Computed values

| Formula | Symmetry | Case | Functional | Remark | Result |
|---|---|---|---|---|---|
| Ga2PAs | P-4m2, No. 115 | neutral vacant Ga site (next to 4 P), 32-atom host supercell | PBEsol | - | computed gap between filled and empty levels 0.000 eV |
| BaMg2S3 | Immm | - | optB86b-vdW | - | hole mass (harmonic mean over directions) 0.514 m_e |
| ZnCaPH | P6_3mc, No. 186 | (11-20)-oriented surface, 7.9 Å thick | HSE06 | - | computed band gap 2.27 eV |
| Sc6SiS5 | C2/m, No. 12 | - | PET-OMAD-S (machine-learned potential) | - | shear modulus (Hill average) 55.73 GPa; Young's modulus (Hill average) 140.7 GPa; Poisson's ratio (Hill average) 0.263; longitudinal speed of sound in a polycrystal 6.923 km/s; transverse speed of sound in a polycrystal 3.928 km/s; elastic Debye temperature 500.4 K |
| MgSr2S3 | P-3m1, No. 164 | neutral vacant S site (next to 3 Mg and 3 Sr), 24-atom host supercell | DD-RSH-CAM | - | computed widest gap near the Fermi level 2.160 eV; computed gap between filled and empty levels 1.489 eV |
| NbMo5 | C2/m | (010) surface, 6.7 Å film | HSE03 | doubtful: it includes the strain energy of another functional's geometry | surface energy 3.21 J/m² |
| monoclinic NbAlO4 | - | substitutional Rh impurity at the Nb site, substituted fraction x = 1/6 | HSE06 | - | lattice constant a 12.08 Å; lattice constant b 3.771 Å; lattice constant c 6.421 Å; mean distance from the doped site to its 6 nearest neighbours 1.948 Å; change in volume per atom -0.452 % |
| ZrTl2Br6 | - | (001) surface slab, ~12 Å thick, indexed on the ordered crystal's axes | N12-SX | - | computed smallest direct gap 3.733 eV |
| hexagonal beta-CuCNS | - | substitutional Sn impurity at the S site, substituted fraction x = 1/8 | PBEsol | doubtful | net spin moment of the cell 0.093 μB |
| KAuS3 | C2/c | (001) surface, 10.3 Å film | HISS | - | ionization energy 5.70 eV |
| Sc4SiPS2 | I-4m2, No. 119 | (100)-oriented surface, 7.9 Å thick | r²SCAN+rVV10 | doubtful: it includes the strain energy of another functional's geometry | surface energy 0.96 J/m² |
| HfTiSnS6 | R3 | sheet, 2 layers | N12-SX | doubtful: the cells may differ in a second way, such as a distortion that only some of them made, so their differences needn't come from the stated change | computed band gap 1.39 eV |
| Ga2InTe3 | - | neutral vacant Te site (site 6 of 6) in a sheet, 36-atom host supercell | r²SCAN-L | - | computed widest gap near the Fermi level 1.122 eV; computed gap between filled and empty levels 1.122 eV |
| W3Ge | Pm-3n, No. 223 | neutral C interstitial, tungsten-rich, 32 atoms/cell | PBEsol | - | formation energy 3.68 eV |
| SnZrGeSiO8 | Pm, No. 6 | - | r²SCAN | - | mean electronic relative permittivity 4.141; long-wavelength refractive index (mean over directions) 2.035 |
| 1T-PtSe2 | - | - | r²SCAN+SOC | - | density of states within about 0.4 eV of the Fermi level 0.211 states/eV per atom |
| In4Ag2Au3 | P3m1, No. 156 | (11-20)-oriented surface, 9.0 Å thick | PBEsol | doubtful | density of states within about 0.2 eV of the Fermi level 0.438 states/eV per atom |
| Mg14ZrAl | Amm2 | Cd substituting for Mg (site 7 of 7), 7.14% Cd | PBEsol | - | lattice constant a 10.13 Å; lattice constant b 6.102 Å; lattice constant c 11.16 Å; mean distance from the doped site to its 12 nearest neighbours 3.123 Å; change in volume per atom -1.120 % |
| Ti2Ge | P4/nmm, No. 129 | neutral interstitial Ti, 24-atom host supercell | r²SCAN | - | density of states within about 0.4 eV of the Fermi level 0.857 states/eV per atom |
| InSrP | Pnma, No. 62 | (100)-oriented surface, 11.1 Å thick | PBEsol | - | density of states within about 0.2 eV of the Fermi level 0.419 states/eV per atom |
| Ni5Ge | Cmmm, No. 65 | (010)-oriented surface, 10.4 Å thick | r²SCAN | doubtful | work function 4.90 eV |
| GaIn3TeSe3 | Pmn2_1, No. 31 | neutral Ga antisite on the Se site (site 3 of 3), 32-atom host supercell | LDA | doubtful: the moment doesn't fit the electron count, so bands are partly filled on this k-mesh | net spin moment of the cell 0.675 μB; largest spin moment on one atom 0.212 μB |
| Ga2Pt2Ca | P4/nmm, No. 129 | (100)-oriented surface, 6.1 Å thick | PET-MAD-S 1.6 (machine-learned potential) | - | surface energy 1.13 J/m² |
| Fe4HfMg | F-43m, No. 216 | substitutional Zr impurity at the Hf site, substituted fraction x = 1/4 | r²SCAN | - | lattice constant a 6.990 Å; mean distance from the doped site to its 16 nearest neighbours 2.942 Å; change in volume per atom 0.413 % |